Computed values

1. Mg2ZrRh (P4mm): r2SCAN meta-GGA plasma frequency ωp 3.61 eV, Fermi-surface rms average of vF 4.00 ×10⁵ m/s, interconnect figure of merit ρλ 16.0 ×10⁻¹⁶ Ω m², ħω_p,min 3.06 eV, maximum Drude plasma frequency 3.86 eV, resistivity–mean free path product along the best axis 13.7 ×10⁻¹⁶ Ω m²
2. La6YMg5 (Cmmm): r2SCAN meta-GGA unscreened intraband plasma energy 2.29 eV, lowest principal unscreened plasma frequency 2.17 eV, lowest plasmon energy 10.37 eV, Q_LSP (−ε′/ε″) at 633 nm 0.49, solar energy absorption of an opaque layer 38 %, T_vis of a 10 nm film 29 %